First-principles data

At the PET-OMat-S (machine-learned potential) level, BaCu$_{3}$Ga$_{4}$ (space group P4/mmm) shows an arithmetic mean of the Voigt and Reuss shear moduli of 21.98 GPa, a VRH Young's modulus of 58.32 GPa, a single-crystal elastic constant C11 of 93.04 GPa, a single-crystal elastic constant C12 of 28.23 GPa, a single-crystal elastic constant C13 of 44.64 GPa and a single-crystal elastic constant C33 of 83.84 GPa.

According to SevenNet-0 (machine-learned potential), Sn$_{2}$CGe (space group P3m1) (remark: doubtful: it relaxed to a cell whose proportions differ from the given one's by over 8%) has an arithmetic mean of the Voigt and Reuss shear moduli of 19.83 GPa, a VRH Young's modulus of 54.32 GPa, a single-crystal elastic constant C11 of 91.68 GPa, a single-crystal elastic constant C12 of 50.32 GPa, a single-crystal elastic constant C13 of 59.34 GPa and a single-crystal elastic constant C33 of 110.3 GPa.

At the GFN1-xTB (tight binding) level, Ge$_{9}$Si (space group Imm2) shows an arithmetic mean of the Voigt and Reuss shear moduli of 33.75 GPa and a VRH Young's modulus of 87.06 GPa.

At the PET-OMat-S (machine-learned potential) level, ZnGa$_{4}$ (space group Ccce) shows an arithmetic mean of the Voigt and Reuss shear moduli of 10.41 GPa, a VRH Young's modulus of 29.17 GPa, a highest Γ-point phonon frequency of the simulation cell of 185.2 cm^-1, a Hill-averaged Poisson ratio of 0.401, a polycrystalline longitudinal sound velocity of 3.243 km/s and a polycrystalline shear wave velocity of 1.317 km/s.

At the PET-OMat-S (machine-learned potential) level, WVC$_{2}$ (space group P3m1) shows an arithmetic mean of the Voigt and Reuss shear moduli of 33.58 GPa, a VRH Young's modulus of 95.78 GPa, a single-crystal elastic constant C11 of 258.4 GPa, a single-crystal elastic constant C12 of 189.1 GPa, a single-crystal elastic constant C13 of 199.8 GPa and a single-crystal elastic constant C33 of 251.7 GPa.

At the GFN1-xTB (tight binding) level, Co$_{3}$PtSi$_{4}$ (space group R3) shows an arithmetic mean of the Voigt and Reuss shear moduli of 50.47 GPa, a VRH Young's modulus of 135.9 GPa, a single-crystal elastic constant C11 of 223.7 GPa, a single-crystal elastic constant C12 of 124.8 GPa, a single-crystal elastic constant C13 of 111.4 GPa and a single-crystal elastic constant C33 of 188.4 GPa.

At the PET-OMat-S (machine-learned potential) level, RhCu$_{5}$Al$_{2}$ (space group R$\bar{3}$m) shows an arithmetic mean of the Voigt and Reuss shear moduli of 31.88 GPa, a VRH Young's modulus of 89.24 GPa, a single-crystal elastic constant C11 of 245.1 GPa, a single-crystal elastic constant C12 of 117.8 GPa, a single-crystal elastic constant C13 of 83.49 GPa and a single-crystal elastic constant C33 of 275.1 GPa.

According to MACE-MPA-0+D3(BJ) (machine-learned potential), CsRbPt$_{3}$S$_{4}$ (space group Cmcm) has an arithmetic mean of the Voigt and Reuss shear moduli of 11.19 GPa, a VRH Young's modulus of 30.59 GPa, a highest Γ-point phonon frequency of the simulation cell of 363.9 cm^-1, an energy relative to the Fmm2 ordering of 0.084 meV atom⁻¹, a Hill-averaged Poisson ratio of 0.366 and a polycrystalline longitudinal sound velocity of 2.733 km/s.